DFT results

Task: estimate the r2SCAN+rVV10 result for the reaction N-H* + Ta(NtBu)(NMe2)3 → N-Ta(NtBu)(NMe2)2* + HNMe2 (first ligand exchange) on (0001)-oriented beta-Si₃N₄ with surface concentrations of 6.0 NH₂/nm2 and 6.0 NH/nm2 (cell area 1.50 nm²).
Answer: length of the new Ta-N bond in the product 2.01 Å